DFT results

With r²SCAN, we obtain for an O atom (bonded to 1 In, 1 Ga and 1 Zn at 1.89 to 2.04 Å) in low-density amorphous structure of InGaZnO₄ at 4.75 grams per cubic centimetre (no defects, quench #7) (remark: such values missed their lab check; a learned potential made the glass; the sign means little, as η is near 1) a ¹⁷O NMR quadrupolar coupling parameter C_Q of -3.84 MHz and an electric field gradient asymmetry parameter of 0.97.